DFT results

Task: estimate the mBEEF result for MgIn2SeSTe2 (#1) (remark: doubtful: it includes the strain energy of another functional's geometry).
Answer: heat of formation -0.73 eV per atom